With r2SCAN+rVV10, we obtain for wurtzite AlN alloyed with Ca and Ti at 16.7% and 16.7% of the cation sites, respectively ((0001) film, +2% epitaxial strain, one Al₃₂Ca₈Ti₈N₄₈ SQS supercell) (remark: not checked against measurements) a longitudinal sound speed along c at open circuit of 8.55 km/s.